Computed values

[r2SCAN] YPt6B2 (P-31m, no. 162), Ga at the B position, 1 in 6: density of states within about 0.4 eV of the Fermi level = 0.296 states/eV per atom
[PBEsol] namansilite (NaMnSi2O6), (110) surface plane, 12.6 Å film: ionization energy = 5.19 eV
[r2SCAN+D3(BJ)-ATM] InGa3Al2As6(100) surface (C2, no. 5), 12.1 Å film: electron affinity = 4.06 eV
[r2SCAN+SOC] K2NbRuO6 (Fm-3m, no. 225), neutral interstitial H, 40-atom cell: density of states within about 0.4 eV of the Fermi level = 0.460 states/eV per atom
[r2SCAN+SOC] Sc2TiNbGe2 (P-4m2), (001) surface, 7.3 Å film: density of states within about 0.2 eV of the Fermi level = 0.504 states/eV per atom
[HISS] Ta2Nb3VN6 (P-6m2), W substituting for Nb (site 2 of 2), 1 in 12: density of states within about 0.4 eV of the Fermi level = 0.119 states/eV per atom
[PBEsol] La3V2N6 (I4/mmm, no. 139): density of states within about 0.4 eV of the Fermi level = 0.235 states/eV per atom
[OFR2] TiTaFeCo (F-43m, no. 216), neutral Ta vacancy, 32-atom cell: density of states within about 0.4 eV of the Fermi level = 0.643 states/eV per atom, spin polarisation near the Fermi level = 55.98 %, largest spin moment on one atom = 1.156 μB
[MACE-MPA-0 (machine-learned potential)] PuOsB4 (Cmmm), neutral B interstitial, 24-atom cell, from the pure elements (remark: not the ground state): formation energy = 2.65 eV
[GAM] ordered Hf0.8Zr0.2S0.2Te1.8, 2D slab: work function = 4.60 eV
[BEEF-vdW] Zr2Ge (P4/nmm, no. 129): volume = 20.3 Å³/atom
[MACE-MPA-0 (machine-learned potential)] Al5As2P2Sb (Imm2): longitudinal speed of sound in a polycrystal = 6.285 km/s, transverse speed of sound in a polycrystal = 3.366 km/s, elastic Debye temperature = 392.3 K
[r2SCAN+SOC] Zr2S (P63/mmc, no. 194), neutral Zr vacancy, 24-atom cell, S-rich (remark: doubtful: it includes the strain energy of another functional's geometry): formation energy = 1.31 eV
[vdW-DF2] Mo3Zn (Pm-3n), neutral H interstitial, 32-atom cell: density of states within about 0.4 eV of the Fermi level = 0.679 states/eV per atom
[HSE06] MgBeSi2As4 (I-4), Sb substituting for Si (site 2 of 2), 1 in 16 (remark: doubtful: it includes the strain energy of another functional's geometry): substitution energy = 1.46 eV
[MACE-MPA-0 (machine-learned potential)] ZrIr6Al5(010) surface (Cmmm, no. 65), 6.3 Å film: surface energy = 1.95 J/m2
[SG4] RhInBi(110) surface (F-43m, no. 216), 6.8 Å film: density of states within about 0.2 eV of the Fermi level = 0.657 states/eV per atom
[PET-OMAD-S (machine-learned potential)] Sc2CuSe(010) surface (Cmcm, no. 63), 10.5 Å film: surface energy = 0.50 J/m2
[SG4] Y2C electride (remark: doubtful: it includes the strain energy of another functional's geometry): formation energy = -0.30 eV/atom
[PBEsol] CaIrO4 (P21/c, no. 14), Pt at the Ir position, 1 in 4 (remark: doubtful): substitution energy = 1.39 eV
[r2SCAN] Sc2Rh5P2 (P4/mmm, no. 123), neutral P vacancy, 36-atom cell: mean outward shift of the defect site's first shell of neighbours = -0.104 Å, largest shift of a host atom = 0.176 Å
[PBEsol] MgAl2GeN4(100) surface (I-42m, no. 121), 4.5 Å film: surface energy = 3.48 J/m2
[PBEsol] KLi2F3 (I4/mmm), neutral Li vacancy, 54-atom cell, from the pure elements: formation energy = 6.31 eV
[r2SCAN] YNi4Sb2 (P42/mnm, no. 136), neutral Y vacancy, 28-atom cell, from the pure elements: formation energy = 2.68 eV